First-principles data

ZrPdCuIn (P4_2/mmc); optPBE-vdW; electronic density of states near the Fermi level (within about 0.4 eV) 0.458 states/eV per atom